Computed values

r2SCAN+U predicts that MnRb3F7 (P4/mbm, no. 127) has a formation energy of -2.93 eV atom⁻¹. r²SCAN gives Ni2MnTa (I-4m2, no. 119) a formation energy of -0.18 eV atom⁻¹.